Computed values

Calculations on magnesium indium bromide (MgInBr$_3$) (Pnma, #62) with r2SCAN+rVV10 yield a bulk modulus B of 20.8 GPa.